Crystal; Case; Theory; Remark; Initial-state In 1s core-level binding energy shift relative to the In average in the defect-free film [eV]; Initial-state In 1s core-level binding energy shift relative to the same atom in the defect-free structure [eV]
InGaZnO4 (amorphous, low density, 5.53 g/cm³); "In atom (neighbours O at 1.97, 2.01, 2.07 and 2.20 Å; nearest metal Ga at 2.75 Å; 3.32 Å from the defect) at an O vacancy (charge +2; the missing O was bonded to 2 In and 1 Zn; nearest metals Zn at 2.8 Å, In at 2.9 Å, Zn at 3.2 Å, In at 3.3 Å and Ga at 3.6 Å)"; r²SCAN; "not checked against measurements; a learned potential made the glass; without the cell's charged background, about 0.2 eV higher per unit of positive charge; with the core hole its sign may differ"; 0.20; 0.46